orthorhombic magnesium silicon nitride, N-site Se (Se_N) (site 2 of 2), x_Se = 12.5% | DFT-HSE06 (remark: doubtful: the result may have an error that comes from the set-up or the analysis) | ⟨dNN⟩ (dopant site, 2-fold coordination): 2.372 angstrom
thortveitite-type Ca2As2O7 (C2/m), H substituting for O (site 1 of 3), 1 in 21 | DFT-HSE06 (remark: doubtful: the cell's symmetry or starting geometry may have kept it from a lower structure) | ⟨dNN⟩ (dopant site, 2-fold coordination): 1.750 angstrom
HgCN2 (P21/c), Cd substituting for Hg, 1 in 8 | r2SCAN+rVV10 (remark: doubtful) | ⟨dNN⟩ (dopant site, 2-fold coordination): 2.224 angstrom
BiTe2Br4 (P-1), Te-site Sb (Sb_Te) (site 2 of 2), 1/8 substitution | r2SCAN+D3(BJ) (remark: doubtful: a label or description may not fit the structure that was computed) | ⟨dNN⟩ (dopant site, 2-fold coordination): 2.746 angstrom
Ba2VN3 (Cmcm), N-site P (P_N) (6-fold site), 1/18 substitution | DFT-r2SCAN | ⟨dNN⟩ (dopant site, 2-fold coordination): 2.352 angstrom | volumetric strain based on volume per atom: 1.664 %
moganite (silica), O-site Br (Br_O) (site 1 of 3), 1/24 substitution | DFT-r2SCAN | ⟨dNN⟩ (dopant site, 2-fold coordination): 2.575 angstrom | volumetric strain based on volume per atom: 11.79 %
CsRb2Ag3Bi2 (R-3m), Ag-site Hg (Hg_Ag), 1/12 substitution | DFT-r2SCAN (remark: doubtful: the k-mesh, or the interpolation on it, may be too coarse) | ⟨dNN⟩ (dopant site, 2-fold coordination): 3.203 angstrom | volumetric strain based on volume per atom: 0.411 %
elpasolite-type K2LiFeF6 (Fm-3m), Cl substituting for F, 1 in 24 | DFT-HSE06 | ⟨dNN⟩ (dopant site, 2-fold coordination): 2.398 angstrom | volumetric strain based on volume per atom: 5.571 %
hexagonal mercuric oxide, Hg-site Co (Co_Hg), x_Co = 16.7% | r2SCAN+rVV10 (remark: doubtful) | ⟨dNN⟩ (dopant site, 2-fold coordination): 1.981 angstrom
RbBrF2 (P63/mmc), Br-site Te (Te_Br), 1/8 substitution | DFT-r2SCAN (remark: doubtful: two programs disagree under PBEsol) | ⟨dNN⟩ (dopant site, 2-fold coordination): 2.112 angstrom
cubic BaFeO3, O-site Se (Se_O), x_Se = 8.33% | DFT-r2SCAN | ⟨dNN⟩ (dopant site, 2-fold coordination): 2.346 angstrom | volumetric strain based on volume per atom: 15.04 %
Sr2FeTaO6 (Fm-3m), F substituting for O, 1 in 24 | DFT-r2SCAN (remark: not the ground state; doubtful: the run may have ended in a false, metastable or unconverged electronic or spin state) | ⟨dNN⟩ (dopant site, 2-fold coordination): 2.104 angstrom